Simulation summary

[r2SCAN+rVV10] Mg₄Te₃S (space group #38): magnetic moment per atom = 0.0 μB per atom
[r2SCAN meta-GGA] Cr₂TiZrGe₂ (space group #11), (110) facet: surface energy σ = 1.9 J m-2
[r2SCAN+rVV10] MgLi₅SbTe₂ (space group #156): ρ = 3.45 g/cm³, E_hull (compound itself excluded from the hull) = 13 meV atom⁻¹, E_coh per atom = 2.97 eV per atom
[r2SCAN+U+rVV10] VAsO₄F (space group #13): theoretical bandgap energy = 1.5 eV
[r2SCAN+U] Sr3VO5 (space group P4/nbm): ρ = 5.11 g/cm³, E_hull (compound itself excluded from the hull) = 14 meV atom⁻¹
[r2SCAN+rVV10] Au₃Ni₂LaSb₄ (space group #6): formation energy from the elements = -0.3 eV per atom
[r2SCAN meta-GGA] MnB (space group #141): formation energy from the elements = -0.5 eV per atom; vs lab value: MnB (Pnma): formation enthalpy = -75.3 kJ/mol (298 K)
[r2SCAN, initial state alone] RuBiO₄ (space group #15), element: O: average O 1s binding energy in the initial-state approximation = 528.38 eV, range of initial-state O 1s binding energies across sites = 0.11 eV